Simulation summary

Q: What does LDA give for cubic Ba6In2ON [No. 225] (remark: doubtful: it includes the strain energy of another functional's geometry)?
A: The ΔH_mix relative to Ba3InO (Pm-3m) and Ba3InN (Pm-3m) is -21.29 meV atom⁻¹.